DFT results

crystal	symmetry	system	experiment	theory	remark	result
Ta2Mo4C3	C2/m	neutral Mo interstitial, 27-atom cell	-	rMS-RPBEl	-	DOS near E_F (about ±0.4 eV) 0.478 states/eV per atom
Ir4Ni5	I4/mmm	-	-	PBEsol	-	DOS near E_F (about ±0.4 eV) 1.456 states/eV per atom
Pb2STe	C2/m	(001) surface, 21.5 Å film	-	r2SCAN+rVV10	doubtful: it includes the strain energy of another functional's geometry	γ_surf 0.47 J/m²
Ti3Ga2N(001) slab	P4132	6.8 Å thin film	-	r2SCAN	-	γ_surf 2.15 J/m²
NbPd2	I4/mmm	(110) surface, 4.7 Å film	-	HSE06	-	DOS near E_F (about ±0.2 eV) 0.649 states/eV per atom
ScIn3S6	P21/m	(010) surface, 3.8 Å film	-	r2SCAN+D3(BJ)-ATM	-	E_vac − E_CBM 4.68 eV
Co4Ag5Cu3	P3m1	Fe substituting for Cu (site 3 of 3), 16.7% Fe	-	r2SCAN	-	DOS near E_F (about ±0.4 eV) 0.569 states/eV per atom; DOS spin polarization near E_F -53.60 %; total magnetic moment per cell 18.5 Bohr magnetons; maximum atom-resolved spin moment 3.067 Bohr magnetons
V3Mo2(11-20) slab	R-3m	4.2 Å thin film	-	r2SCAN+SOC	-	DOS near E_F (about ±0.2 eV) 1.534 states/eV per atom
HfTi2Ga2	P4/mbm	Hg substituting for Ga, 12.5% Hg	-	OFR2	doubtful: the cells may differ in a second way, such as a distortion that only some of them made, so their differences needn't come from the stated change	DOS near E_F (about ±0.4 eV) 1.027 states/eV per atom
chalcopyrite zinc silicon diarsenide	-	-	a = 5.606 Å	r2SCAN	-	lattice constant a 5.613 angstrom; unit-cell parameter c 10.91 angstrom
BaScAuTe3	Cmcm	-	-	HSEsol	-	calculated E_g (direct) 0.993 eV
FeGeOS	P212121	-	-	PBEsol	-	total magnetic moment per atom 0.32 μ_B/atom
Pd2AuSn4	R-3m	neutral Au on the Pd site, relative to the pure elements, supercell of 28 atoms	-	HSE06	doubtful: it includes the strain energy of another functional's geometry	formation energy E_f 1.15 eV
Sr2NbN3	C2/c	Ta substituting for Nb, 1 in 4	-	B1WC	-	calculated largest spacing between adjacent energy levels near the Fermi level 3.466 eV; calculated energy gap between occupied and unoccupied states 3.466 eV
titanium trialuminide	I4/mmm	Bi at the Ti position (site 2 of 2), x_Bi = 25%	-	LDA	-	DOS near E_F (about ±0.4 eV) 0.371 states/eV per atom
Hf2Ta3Si4(010) slab	P21/c	10.2 Å thin film	-	PBEsol	-	γ_surf 2.77 J/m²
ScHfZn2	Fm-3m	(110) surface, 4.6 Å film	-	r2SCAN	-	WF 3.46 eV
shcherbinaite (divanadium pentoxide)	-	Mn at the vanadium position, substituted fraction x = 1/8	-	PBEsol	-	substitution energy E_sub 3.70 eV
CaAuAs	P-6m2	(11-20) surface, 19.5 Å film	-	HSE06	-	WF 3.88 eV
KNaAl2Si2	P4mm	neutral Na vacancy, 48-atom cell	-	AM05	doubtful	total magnetic moment per cell 0.478 Bohr magnetons; maximum atom-resolved spin moment 0.022 Bohr magnetons
TiMnO4	Cccm	neutral Ti vacancy, supercell size: 36 atoms	-	HISS	doubtful: the result may owe much to the strain of another method's geometry	calculated largest spacing between adjacent energy levels near the Fermi level 2.449 eV; calculated energy gap between occupied and unoccupied states 2.449 eV
Sr3IrN3	P63/m	(0001) surface, 5.2 Å film	-	SG4	-	DOS near E_F (about ±0.2 eV) 0.980 states/eV per atom
Ni6SnTe2	I4mm	-	-	PBEsol	-	mean atomic volume 14.8 Å3/atom
TiRuAl2	F-43m	neutral Al vacancy (next to 4 Al and 4 Ti), 32-atom cell, from the pure elements	-	SevenNet-l3i5 (machine-learned potential)	-	formation energy E_f -0.22 eV
NiC4N2H8O4	C2/m	two-dimensional (2D) nanosheet, layer number N = 1	-	vdW-DF2	-	E_vac − E_VBM 5.08 eV
Pb3Zn2S5	C2/m	neutral H at an interstitial site, relative to the pure elements, supercell of 30 atoms	-	HSE06	doubtful: it includes the strain energy of another functional's geometry	formation energy E_f 0.95 eV
GaAl3AsSb3	P3m1	(11-20) surface, 10.7 Å film	-	r2SCAN	-	average nearest-neighbour interatomic distance 2.570 angstrom; distance between the top and bottom atomic planes of the slab 9.188 angstrom; closest atom–atom distance 2.396 angstrom
CrF5	C2/c	Cl substituting for F (site 2 of 3), 1 in 30	-	HLE17	-	total magnetic moment per cell 6 Bohr magnetons; maximum atom-resolved spin moment 1.802 Bohr magnetons
B5N4As	I-4m2	-	-	HSE06	-	mean atomic volume 7.1 Å3/atom
Zr2ZnN	P63/mmc	neutral N vacancy, supercell size: 32 atoms	-	r2SCAN	-	mean outward NN displacement Δr around the defect 0.061 angstrom; largest displacement magnitude among host-lattice atoms 0.062 angstrom
EuZn2Ga2	P4/nmm	-	-	PBEsol	-	total magnetic moment per atom 1.37 μ_B/atom
Zn3Ga5	R-3m	neutral Zn vacancy, supercell size: 32 atoms	-	r2SCAN	-	mean outward NN displacement Δr around the defect -0.059 angstrom; largest displacement magnitude among host-lattice atoms 0.243 angstrom